[DFT-PBEsol] rock-salt SrSe(110) surface (space group Fm3̄m, #225), film thickness 19.7 Å: E_surf = 0.8 J/m²
[PET-OMat-S (machine-learned potential)] IrPd₃(101̄0) surface (space group P3̄m1, #164), film thickness 7.0 Å: E_surf = 1.4 J/m²
[DFT-PBE] PbGe₂C(112̄0) surface (space group P6̄m2, #187), film thickness 9.8 Å: E_surf = 0.5 J/m²
[DFT (LDA)] ordered Hf₀.₅Zr₀.₅O₂(100) surface (space group Pmmn, #59), film thickness 7.1 Å: E_surf = 1.4 J/m²
[PET-MAD-S 1.6 (machine-learned potential)] Zr₃Ga₂(100) surface (space group P4/mbm, #127), film thickness 7.3 Å: E_surf = 2.1 J/m²
[DFT-r2SCAN] In₃PAsSb(010) surface (space group Imm2, #44), film thickness 4.4 Å (remark: doubtful: it includes the strain energy of another functional's geometry): E_surf = 0.4 J/m²
[DFT-r2SCAN] RuO₂(001) surface (space group P4₂/mnm, #136), film thickness 4.6 Å: E_surf = 2.3 J/m²
[DFT-PBE] InAl₂BSb₄(112̄0) surface (space group R3m, #160), film thickness 6.3 Å (remark: doubtful: it includes the strain energy of another functional's geometry): E_surf = 0.3 J/m²
[DFT-PBEsol] TiGeO4 (space group Imm2), (100) surface, 7.4 Å film: E_surf = 0.5 J/m²
[DFT-PBE] HfWN₂(101̄0) surface (space group P3̄m1, #164), film thickness 7.6 Å (remark: doubtful: it includes the strain energy of another functional's geometry): E_surf = 0.8 J/m²
[DFT-PBEsol] ordered Ta₀.₅Nb₀.₅N(112̄0) surface (space group P6̄m2, #187), film thickness 7.4 Å: E_surf = 2.9 J/m²
[DFT-r2SCAN] rock-salt ErP(001) surface, film thickness 5.6 Å (remark: not the ground state): E_surf = 0.8 J/m²